Relaxed structures from a DFT study of the reaction B-O-H* + InMe3 → B-O-InMe2* + CH4 (next cycle's ligand exchange; following O-H* + BCl3 → O-BCl2* + HCl and then O-BCl2* + H2O → O-BCl(OH)* + HCl and then O-BCl(OH)* + H2O → O-B(OH)2* + HCl; the grafted B is bonded to one O of the surface) on α-cristobalite SiO2(101) with 4.9 single silanols per nm²

They can include metastable forms, forms that only their symmetry keeps from distorting, and reference structures, such as a clean host or a free molecule. Many lattices were held, and may come from another functional. Learned potentials proposed many of the starting structures, and made any amorphous part.

A slab (1 B, 2 C, 22 H, 1 In, 66 O and 32 Si atoms), relaxed in r2SCAN+rVV10 with the first 40 atoms held:
124
Lattice="12.8567 0 0 -2.0524 12.6918 0 0 0 27.5" pbc="T T F"
H 7.08 2.814 6
H 3.353 5.987 6
H -0.375 9.16 6
H 8.755 12.333 6
H 1.73 0.184 6.474
H 10.859 3.357 6.474
H 7.132 6.53 6.474
H 3.405 9.703 6.474
O 5.86 1.102 7.332
O 2.133 4.275 7.332
O 11.262 7.448 7.332
O 7.535 10.621 7.332
Si 6.589 2.542 7.355
Si 2.862 5.715 7.355
Si -0.866 8.888 7.355
Si 8.264 12.061 7.355
Si 2.254 0.294 7.843
O 9.266 0.518 7.774
Si 11.383 3.467 7.843
O 5.539 3.691 7.774
Si 7.656 6.64 7.843
O 1.812 6.864 7.774
Si 3.929 9.813 7.843
O 10.942 10.037 7.774
O 0 2.816 7.898
O 9.129 5.989 7.898
O 5.402 9.162 7.898
O 1.675 12.335 7.898
Si 5.232 0.017 8.345
O 2.383 1.84 8.29
Si 1.505 3.19 8.345
O 11.512 5.013 8.29
Si 10.634 6.363 8.345
O 7.785 8.186 8.29
Si 6.907 9.536 8.345
O 4.058 11.358 8.29
O 7.806 2.577 8.414
O 4.078 5.75 8.414
O 0.351 8.923 8.414
O 9.48 12.096 8.414
Si 9.111 1.723 8.846
Si 10.772 11.236 8.849
O 10.41 2.68 8.864
Si 5.378 4.892 8.856
O 6.68 5.848 8.865
Si 1.648 8.066 8.853
O 2.955 9.017 8.869
O -0.772 12.182 8.87
O 5.262 0.614 9.848
O 1.557 3.833 9.821
O 10.69 7.014 9.817
O 6.906 10.16 9.84
O 8.959 1.152 10.348
O 10.488 10.656 10.327
O 5.192 4.314 10.354
O 1.425 7.505 10.353
O 0.214 2.064 11.207
O 9.232 5.31 11.17
Si 10.026 6.719 11.25
Si 4.643 0.335 11.313
Si 0.934 3.515 11.271
O 5.531 8.467 11.299
Si 6.315 9.884 11.315
O 1.842 11.587 11.295
O -0.141 4.668 11.628
O 9 7.905 11.611
O 3.615 1.517 11.686
O 5.308 11.078 11.744
Si 11.062 10.79 11.832
Si 9.496 1.383 11.859
Si 5.69 4.484 11.889
Si 1.925 7.63 11.886
O -0.326 10.121 11.86
O 3.411 7.029 12.036
O 10.957 0.754 12.099
O 7.182 3.891 12.083
O 9.599 2.945 12.25
Si 8.72 4.296 12.332
O 5.789 6.043 12.307
Si 1.149 10.547 12.33
O -1.617 12.335 12.263
O 5.828 0.353 12.422
Si 12.52 1.057 12.361
O 2.098 3.554 12.386
O 11.185 6.694 12.377
Si 4.937 7.412 12.384
O 2.02 9.175 12.381
O 7.504 9.902 12.407
O 8.444 0.626 12.817
Si 3.392 2.67 12.816
O 4.681 3.658 12.839
Si -0.37 5.81 12.753
O 0.914 6.794 12.832
Si 8.801 9.012 12.777
O 10.084 9.997 12.846
Si 5.158 12.291 12.8
O -0.094 1.751 13.814
O 8.929 5.022 13.781
O 1.093 11.222 13.795
O 4.981 8.073 13.87
H 9.828 4.964 14.138
H 0.818 1.713 14.15
O 3.025 2.031 14.246
H 6.78 2.361 14.249
O -0.738 5.113 14.178
O 8.485 8.282 14.193
H -0.376 4.234 14.341
H 8.706 7.344 14.257
H 5.848 8.203 14.274
O 5.093 11.765 14.353
H 2.802 9.588 14.52
H 4.45 11.029 14.545
H 3.528 1.248 14.618
B 2.104 11.466 14.709
O 2.99 10.408 14.994
C 6.63 2.427 15.327
O 2.302 12.658 15.255
H 5.756 3.054 15.51
H 7.507 2.889 15.781
In 6.27 0.473 16.106
H 4.095 10.863 17.489
C 4.577 11.813 17.72
H 5.649 11.656 17.848
H 4.167 12.206 18.651

A slab (1 B, 2 C, 22 H, 1 In, 66 O and 32 Si atoms), relaxed in r2SCAN+rVV10 with the first 40 atoms held:
124
Lattice="12.8567 0 0 -2.0524 12.6918 0 0 0 27.5" pbc="T T F"
H 7.08 2.814 6
H 3.353 5.987 6
H -0.375 9.16 6
H 8.755 12.333 6
H 1.73 0.184 6.474
H 10.859 3.357 6.474
H 7.132 6.53 6.474
H 3.405 9.703 6.474
O 5.86 1.102 7.332
O 2.133 4.275 7.332
O 11.262 7.448 7.332
O 7.535 10.621 7.332
Si 6.589 2.542 7.355
Si 2.862 5.715 7.355
Si -0.866 8.888 7.355
Si 8.264 12.061 7.355
Si 2.254 0.294 7.843
O 9.266 0.518 7.774
Si 11.383 3.467 7.843
O 5.539 3.691 7.774
Si 7.656 6.64 7.843
O 1.812 6.864 7.774
Si 3.929 9.813 7.843
O 10.942 10.037 7.774
O 0 2.816 7.898
O 9.129 5.989 7.898
O 5.402 9.162 7.898
O 1.675 12.335 7.898
Si 5.232 0.017 8.345
O 2.383 1.84 8.29
Si 1.505 3.19 8.345
O 11.512 5.013 8.29
Si 10.634 6.363 8.345
O 7.785 8.186 8.29
Si 6.907 9.536 8.345
O 4.058 11.358 8.29
O 7.806 2.577 8.414
O 4.078 5.75 8.414
O 0.351 8.923 8.414
O 9.48 12.096 8.414
Si 9.11 1.724 8.846
Si 10.773 11.237 8.85
O 10.41 2.68 8.865
Si 5.372 4.891 8.85
O 6.681 5.841 8.868
Si 1.651 8.067 8.852
O 2.957 9.02 8.868
O -0.771 12.182 8.869
O 5.274 0.62 9.845
O 1.557 3.842 9.816
O 10.695 6.974 9.837
O 6.916 10.163 9.838
O 5.124 4.301 10.332
O 10.5 10.66 10.333
O 8.955 1.158 10.351
O 1.452 7.509 10.354
O 0.234 2.065 11.199
Si 4.662 0.322 11.309
Si 0.948 3.519 11.271
O 9.259 5.302 11.266
Si 10.079 6.697 11.298
O 5.608 8.411 11.281
Si 6.345 9.851 11.313
O 1.861 11.576 11.269
O 9.063 7.899 11.648
O 3.629 1.491 11.699
O -0.123 4.665 11.651
Si 5.68 4.431 11.845
Si 11.086 10.799 11.834
O 5.302 11.009 11.756
Si 9.498 1.362 11.862
O 7.161 3.784 11.919
Si 1.971 7.638 11.88
O -0.304 10.125 11.858
O 3.46 7.039 12.027
O 10.972 0.756 12.072
O 9.557 2.91 12.317
Si 8.653 4.25 12.328
O 5.82 5.981 12.289
Si 1.176 10.547 12.317
O -1.596 12.345 12.262
O 5.852 0.319 12.416
Si 12.531 1.063 12.35
O 2.127 3.548 12.369
O 11.24 6.67 12.419
Si 4.998 7.369 12.371
O 2.059 9.186 12.374
O 7.538 9.895 12.399
O 8.474 0.549 12.807
Si 3.4 2.652 12.818
O 4.704 3.622 12.843
Si -0.298 5.8 12.799
O 0.964 6.814 12.828
Si 8.838 9.021 12.791
Si 5.17 12.239 12.793
O 10.114 10.014 12.859
O -0.115 1.764 13.805
O 8.694 4.995 13.779
O 1.126 11.24 13.776
O 5.081 8.028 13.856
H 0.792 1.756 14.154
H 5.961 8.155 14.233
O 8.5 8.314 14.215
O 3.024 2.027 14.252
H -0.507 4.161 14.292
O -0.467 5.124 14.255
H 8.842 7.42 14.343
O 5.103 11.729 14.354
H 7.507 2.263 14.459
H 8.324 4.499 14.518
H 2.785 9.584 14.54
H 3.529 1.246 14.618
H 4.46 10.994 14.552
B 2.129 11.474 14.7
H 5.965 2.959 15.016
O 2.989 10.403 15.01
O 2.346 12.671 15.235
C 6.854 2.406 15.322
In 6.317 0.461 16.065
H 7.386 2.952 16.105
H 4.071 10.926 17.563
C 4.612 11.857 17.729
H 5.679 11.646 17.821
H 4.266 12.315 18.657

A slab (1 B, 2 C, 22 H, 1 In, 66 O and 32 Si atoms), relaxed in r2SCAN+rVV10 with the first 40 atoms held:
124
Lattice="12.8567 0 0 -2.0524 12.6918 0 0 0 27.5" pbc="T T F"
H 7.08 2.814 6
H 3.353 5.987 6
H -0.375 9.16 6
H 8.755 12.333 6
H 1.73 0.184 6.474
H 10.859 3.357 6.474
H 7.132 6.53 6.474
H 3.405 9.703 6.474
O 5.86 1.102 7.332
O 2.133 4.275 7.332
O 11.262 7.448 7.332
O 7.535 10.621 7.332
Si 6.589 2.542 7.355
Si 2.862 5.715 7.355
Si -0.866 8.888 7.355
Si 8.264 12.061 7.355
Si 2.254 0.294 7.843
O 9.266 0.518 7.774
Si 11.383 3.467 7.843
O 5.539 3.691 7.774
Si 7.656 6.64 7.843
O 1.812 6.864 7.774
Si 3.929 9.813 7.843
O 10.942 10.037 7.774
O 0 2.816 7.898
O 9.129 5.989 7.898
O 5.402 9.162 7.898
O 1.675 12.335 7.898
Si 5.232 0.017 8.345
O 2.383 1.84 8.29
Si 1.505 3.19 8.345
O 11.512 5.013 8.29
Si 10.634 6.363 8.345
O 7.785 8.186 8.29
Si 6.907 9.536 8.345
O 4.058 11.358 8.29
O 7.806 2.577 8.414
O 4.078 5.75 8.414
O 0.351 8.923 8.414
O 9.48 12.096 8.414
Si 9.111 1.723 8.847
Si 10.772 11.236 8.848
O 10.41 2.68 8.864
Si 5.378 4.892 8.856
O 6.68 5.849 8.865
Si 1.648 8.066 8.852
O 2.956 9.018 8.87
O -0.771 12.182 8.87
O 5.263 0.616 9.847
O 1.555 3.834 9.821
O 10.689 7.015 9.817
O 6.905 10.161 9.839
O 8.961 1.147 10.348
O 10.488 10.653 10.325
O 5.193 4.313 10.354
O 1.426 7.505 10.352
O 0.213 2.068 11.212
O 9.231 5.313 11.173
Si 4.646 0.339 11.312
Si 0.935 3.518 11.272
Si 10.026 6.721 11.251
O 5.537 8.469 11.303
Si 6.317 9.887 11.316
O 1.845 11.59 11.294
O -0.137 4.673 11.632
O 9.002 7.908 11.615
O 3.617 1.52 11.685
O 5.31 11.079 11.746
Si 11.067 10.79 11.828
Si 9.499 1.382 11.857
Si 5.692 4.482 11.889
Si 1.931 7.633 11.883
O -0.321 10.12 11.852
O 3.416 7.03 12.033
O 10.96 0.751 12.101
O 7.184 3.889 12.084
O 9.602 2.944 12.242
Si 8.722 4.294 12.331
O 5.792 6.042 12.307
Si 1.152 10.549 12.326
O -1.611 12.336 12.255
O 5.832 0.357 12.421
Si 12.522 1.056 12.362
O 2.102 3.558 12.385
O 11.187 6.698 12.376
Si 4.942 7.411 12.385
O 2.027 9.179 12.376
O 7.51 9.91 12.404
O 8.447 0.627 12.818
Si 3.393 2.672 12.816
O 4.682 3.659 12.84
Si -0.367 5.818 12.754
O 0.918 6.8 12.831
Si 8.804 9.019 12.778
O 10.091 9.999 12.845
Si 5.16 12.294 12.801
O -0.09 1.738 13.82
O 8.931 5.012 13.784
O 1.092 11.221 13.792
O 4.983 8.068 13.872
H 9.83 4.951 14.142
H 0.823 1.704 14.151
O 3.024 2.031 14.245
O -0.736 5.129 14.183
O 8.484 8.297 14.196
H 6.753 2.389 14.268
H 8.724 7.365 14.275
H 5.849 8.195 14.28
H -0.345 4.268 14.37
O 5.093 11.77 14.355
H 2.798 9.59 14.521
H 4.454 11.031 14.545
H 3.526 1.246 14.615
B 2.102 11.467 14.708
O 2.986 10.41 14.996
O 2.299 12.66 15.253
C 6.634 2.435 15.35
H 5.776 3.072 15.571
H 7.53 2.873 15.79
In 6.265 0.474 16.109
H 4.07 10.869 17.502
C 4.576 11.81 17.718
H 5.648 11.63 17.821
H 4.198 12.215 18.658

A slab (1 B, 2 C, 22 H, 1 In, 66 O and 32 Si atoms), relaxed in r2SCAN+rVV10 with the first 40 atoms held:
124
Lattice="12.8567 0 0 -2.0524 12.6918 0 0 0 27.5" pbc="T T F"
H 7.08 2.814 6
H 3.353 5.987 6
H -0.375 9.16 6
H 8.755 12.333 6
H 1.73 0.184 6.474
H 10.859 3.357 6.474
H 7.132 6.53 6.474
H 3.405 9.703 6.474
O 5.86 1.102 7.332
O 2.133 4.275 7.332
O 11.262 7.448 7.332
O 7.535 10.621 7.332
Si 6.589 2.542 7.355
Si 2.862 5.715 7.355
Si -0.866 8.888 7.355
Si 8.264 12.061 7.355
Si 2.254 0.294 7.843
O 9.266 0.518 7.774
Si 11.383 3.467 7.843
O 5.539 3.691 7.774
Si 7.656 6.64 7.843
O 1.812 6.864 7.774
Si 3.929 9.813 7.843
O 10.942 10.037 7.774
O 0 2.816 7.898
O 9.129 5.989 7.898
O 5.402 9.162 7.898
O 1.675 12.335 7.898
Si 5.232 0.017 8.345
O 2.383 1.84 8.29
Si 1.505 3.19 8.345
O 11.512 5.013 8.29
Si 10.634 6.363 8.345
O 7.785 8.186 8.29
Si 6.907 9.536 8.345
O 4.058 11.358 8.29
O 7.806 2.577 8.414
O 4.078 5.75 8.414
O 0.351 8.923 8.414
O 9.48 12.096 8.414
Si 9.112 1.723 8.846
Si 1.647 8.064 8.849
Si 10.772 11.238 8.847
O 10.41 2.68 8.864
Si 5.379 4.894 8.853
O 6.681 5.849 8.866
O 2.953 9.017 8.871
O -0.771 12.181 8.87
O 1.56 3.824 9.824
O 10.688 7.013 9.818
O 6.921 10.157 9.837
O 5.251 0.602 9.862
O 8.956 1.147 10.343
O 1.419 7.479 10.339
O 10.483 10.665 10.327
O 5.193 4.325 10.353
O 0.206 2.048 11.2
O 9.24 5.301 11.177
Si 4.638 0.333 11.335
Si 0.932 3.497 11.269
Si 10.027 6.714 11.252
O 5.508 8.489 11.29
Si 6.304 9.902 11.305
O 1.802 11.598 11.296
O -0.147 4.651 11.625
O 8.999 7.897 11.617
O 3.629 1.529 11.73
O 5.308 11.106 11.693
Si 11.053 10.787 11.832
Si 9.471 1.362 11.863
Si 5.698 4.517 11.88
Si 1.93 7.601 11.866
O -0.34 10.1 11.854
O 3.414 6.995 12.014
O 10.94 0.736 12.097
O 7.178 3.9 12.083
O 9.587 2.926 12.253
Si 8.721 4.284 12.334
O 5.814 6.078 12.293
O 2.032 9.154 12.333
Si 1.149 10.508 12.291
O -1.621 12.33 12.282
Si 12.499 1.048 12.352
O 2.083 3.529 12.396
O 11.191 6.688 12.376
Si 4.928 7.426 12.369
O 7.486 9.888 12.408
O 5.788 0.293 12.479
Si -0.368 5.796 12.747
O 8.414 0.611 12.807
O 4.674 3.726 12.84
O 0.919 6.778 12.824
Si 8.79 9.009 12.777
O 10.07 10 12.843
Si 5.144 12.248 12.84
Si 3.409 2.698 12.854
O -0.132 1.762 13.805
O 8.922 5.008 13.787
O 1.086 11.135 13.782
O 4.923 8.08 13.86
H 0.781 1.775 14.132
H 6.567 2.243 14.133
H 9.821 4.96 14.147
O -0.722 5.095 14.175
H 8.675 7.333 14.241
O 8.502 8.283 14.199
H 5.767 8.375 14.222
O 3.185 2.114 14.322
H -0.426 4.183 14.286
O 5.167 11.67 14.338
H 4.413 11.193 14.722
H 2.856 9.657 14.804
B 1.917 11.388 14.827
H 3.294 0.5 14.887
C 6.595 2.331 15.217
O 2.858 10.5 15.278
H 7.033 3.295 15.486
O 1.806 12.599 15.452
H 7.204 1.527 15.633
In 4.608 2.202 15.964
H 2.658 3.375 17.405
H 2.586 1.614 17.613
C 3.252 2.478 17.587
H 3.762 2.572 18.545
